formula; space group; system; functional; remark; result
Al3 As8 B5; #6; -; rev-vdW-DF2; -; volume 17.1 Å³ per atom
Co2 Ge2 Sn5 Y3; #65; -; DFT (PBE); -; magnetic moment 0.00 μB/atom
boron nitride; -; 2D slab, +1.5% biaxial strain in its plane; DFT (LDA); -; calculated direct band gap 4.401 eV
TiV; R-3m; -; WC; doubtful: it includes the strain energy of another functional's geometry; energy difference ΔE with respect to the P-6m2 phase -4.53 meV/atom
Al2 As6 Ga3 In1; #8; -; PET-MAD-S 1.6 (machine-learned potential); -; volume 23.8 Å³ per atom
Al2 S1 Se1; -; 2D slab, -1% biaxial strain in its plane; DFT (PBE); without LO-TO splitting; top zone-centre optical mode 471 cm⁻¹
B1 Ge2 Nb1; #156; -; PET-OMat-S (machine-learned potential); -; "G_Hill 32.12 GPa; Young's modulus E in the Hill approximation 85.58 GPa; elastic stiffness coefficient c11 127.1 GPa; elastic stiffness coefficient c12 82.22 GPa; elastic stiffness coefficient c13 37.95 GPa; elastic stiffness coefficient c33 196.1 GPa"
SnGeSi2O8; Pm; +1.6% uniaxial strain along [001]; DFT (PBEsol); -; calculated direct band gap 2.246 eV